At the r²SCAN+U level, Ti₄FeMgO₁₀ (space group Amm2) shows a volume per atom of 11.5 A^3/atom.

At the r²SCAN+rVV10 level, ordered Hg₀.₈Cd₀.₂Te (space group P3m1) shows a volume per atom of 34.8 A^3/atom.

According to r²SCAN, Cr₂CoSe₄ (space group C2/m) has a volume per atom of 19.0 A^3/atom.

According to r²SCAN, AuCaAs (space group P6₃/mmc) has a volume per atom of 22.4 A^3/atom.

According to r²SCAN, Hf₃Sr₂O₈ (space group C2/m) has a volume per atom of 15.2 A^3/atom.

At the r²SCAN level, ordered Ga₀.₇₅Al₀.₂₅N (space group P-43m) shows a volume per atom of 11.1 A^3/atom.

At the r²SCAN level, InSc₂ (space group P6₃/mmc) shows a volume per atom of 23.0 A^3/atom.

According to r²SCAN+rVV10, GeSbTe₃ (space group P2₁/m) has a volume per atom of 30.3 A^3/atom.

According to r²SCAN, Y₄C₃ (space group I-43d) has a volume per atom of 17.5 A^3/atom.

According to r²SCAN, CuMgLaP₂ (space group P3m1) has a volume per atom of 20.6 A^3/atom.

According to r²SCAN, Al₂La₆GeS₁₄ (space group P3) has a volume per atom of 23.7 A^3/atom.

According to r²SCAN, CuEr₃SiS₇ (space group P6₃) has a volume per atom of 19.6 A^3/atom.

According to r²SCAN+U, BaMnS₂O₈ (space group R-3) has a volume per atom of 13.1 A^3/atom.

According to r²SCAN+U, MoGaF₆ (space group R-3) has a volume per atom of 12.7 A^3/atom.

At the r²SCAN+rVV10 level, MgSb₄Te₇ (space group P-3m1) shows a volume per atom of 31.8 A^3/atom.

At the r²SCAN level, AgB₂S₄O₁₆ (space group P-1) shows a volume per atom of 13.0 A^3/atom.